{"compound": "ZrTiC", "space_group": "R3m", "system": "(11-20) surface, 4.8 Å film", "method": "DFT (PBEsol)", "E_vac − E_F [eV]": 3.2}
{"compound": "monoclinic germanium telluride", "space_group": "Cm", "system": "neutral vacant Te site, biaxially strained by -1.6% in the (10-10) plane, cell of 32 atoms", "method": "DFT (PBEsol)", "calculated HOMO-LUMO energy gap ΔE_HL [eV]": 0.137}
{"compound": "Al3In2GaTe3Se3", "system": "2D slab", "method": "HSE06@PBE", "remark": "doubtful", "conduction band minimum below the vacuum level [eV]": 3.3}
{"compound": "ZrPtS2Se2", "system": "Cl substituting for Se (next to 1 Pt and 2 Zr) in a sheet, 8.33% Cl", "method": "HSE06 hybrid DFT", "remark": "doubtful", "conduction band minimum below the vacuum level [eV]": 6.0}
{"compound": "AuBe", "space_group": "P213", "system": "(001) surface, 9.3 Å film", "method": "DFT (PBEsol)", "mean density of states in a window of roughly ±0.2 eV centred on E_F [states/eV per atom]": 0.260}
{"compound": "trigonal HfWN", "space_group": "P31m", "system": "C replacing N (site 1 of 2), 16.7% C-doped", "method": "WC", "mean density of states in a window of roughly ±0.4 eV centred on E_F [states/eV per atom]": 0.298}
{"compound": "trigonal ZrSnS4", "space_group": "P3m1", "system": "N replacing S (site 3 of 8), 1-in-24 replacement", "method": "PBE+D3(BJ)", "cell parameter a [Å]": 3.640, "c lattice constant [Å]": 23.16, "average of the 3 shortest interatomic distances from the doping site [Å]": 2.202, "relative change in mean atomic volume [%]": -0.909}
{"compound": "W2MoN3", "space_group": "Cm", "method": "DFT (PBE)", "mean atomic volume [Å^3/atom]": 10}
{"compound": "orthorhombic zirconia", "space_group": "Pca2_1", "lab value": "ZrO2 (phase not stated): band gap = 5.8 eV (indirect)", "method": "HSE06@PBE", "calculated VBM–CBM gap [eV]": 5.9}
{"compound": "triclinic SbI3Cl3F5", "space_group": "P1", "method": "DFT-LDA", "direction-averaged hole mass m_h (harmonic mean) [m0]": 4.473}
{"compound": "triclinic Y2Sc6AlGaN10", "space_group": "P1", "method": "DFT (PBEsol)", "mean atomic volume [Å^3/atom]": 11}
{"compound": "orthorhombic ordered Ge0.5Sn0.5O2", "space_group": "Cmmm", "system": "Bi replacing Ge, 1-in-4 replacement", "method": "DFT (PBEsol)", "calculated largest energy gap near the Fermi level [eV]": 0.537, "calculated HOMO-LUMO energy gap ΔE_HL [eV]": 0.000}
{"compound": "HfSnS4", "system": "Cl substituting for S (next to 2 Hf and 1 Sn) in a sheet, 6.25% Cl", "method": "DFT (PBE)", "mean density of states in a window of roughly ±0.4 eV centred on E_F [states/eV per atom]": 0.100}
{"compound": "orthorhombic ordered Sc0.5In0.5N", "space_group": "Pmmn", "method": "PET-MAD-S 1.6 (machine-learned potential)", "lowest ω_opt(Γ) (< 0 if imaginary) [1/cm]": 120.9}
{"compound": "SnO2", "space_group": "Cmmm", "system": "neutral O vacancy (site 2 of 2), under -2.4% of biaxial strain in the (110) plane, 24-atom cell", "lab value": "SnO2 (P42/mnm): band gap = 3.5 eV (n-type electrode)", "method": "HSE06@PBE", "calculated largest energy gap near the Fermi level [eV]": 2.062, "calculated HOMO-LUMO energy gap ΔE_HL [eV]": 2.062}
{"compound": "trigonal K2PdC2", "space_group": "P-3m1", "system": "(11-20) slab, d_slab = 5.2 Å", "method": "DFT-LDA", "E_vac − E_VBM [eV]": 1.7}
{"compound": "rhombohedral YInTeSe", "space_group": "R3m", "system": "(11-20) slab, d_slab = 4.2 Å", "method": "MACE-MPA-0 (machine-learned potential)", "surface formation energy [J/m2]": 0.4}
{"compound": "Te7Se5", "space_group": "P1", "method": "PET-OMat-S+D3(BJ) (machine-learned potential)", "polycrystalline transverse sound velocity [km s⁻¹]": 1.509, "Debye temperature from elastic constants [K]": 163.2}
{"compound": "D022 VNi3", "system": "(100) slab, d_slab = 3.5 Å", "method": "r2SCAN meta-GGA", "mean density of states in a window of roughly ±0.2 eV centred on E_F [states/eV per atom]": 1.452}
{"compound": "α-quartz GeO2", "space_group": "P3221", "system": "(0001) surface, 15.2 Å film", "method": "DFT (PBEsol)", "conduction band minimum below the vacuum level [eV]": 4.9}
{"compound": "L12 Ni3Fe", "space_group": "Pm-3m", "system": "(111) surface, 6.1 Å film", "method": "DFT-LDA", "remark": "doubtful: it includes the strain energy of another functional's geometry", "surface formation energy [J/m2]": 2.6}
{"compound": "trigonal In3NPAs", "space_group": "P3m1", "system": "(11-20) slab, d_slab = 7.9 Å", "method": "PET-MAD-S 1.6 (machine-learned potential)", "surface formation energy [J/m2]": 0.5}
{"compound": "monoclinic ordered Hf0.5Ti0.5O2", "space_group": "C2/m", "lab value": "Hf0.5Ti0.5O2 (Pbcn): density = 7.21 g/cm³", "method": "DFT (PBEsol)", "cell parameter a [Å]": 10.81, "b [Å]": 3.914, "c lattice constant [Å]": 7.688, "theoretical density [g/cm³]": 6.331, "avg. NN distance r_NN [Å]": 1.944, "β (conventional cell) [deg]": 110.6}
{"compound": "wurtzite BeO", "space_group": "P63mc", "system": "(11-20) surface, 10.8 Å film", "method": "DFT (PBE)", "surface formation energy [J/m2]": 1.9}